Computed values

According to HSE06, Zn₂SiO₄ (No. 121) has a conduction-band effective mass of 0.38 m0.
At the r²SCAN+SOC level, PbSnSi (No. 164) shows a theoretical bandgap energy of 0.00 eV.